Computed values

We ran DFT-r2SCAN on neutral B at an interstitial site in Ba3Cu4P4 [No. 164] (33-atom cell, from the pure elements) and found that its defect formation energy is 0.2 eV.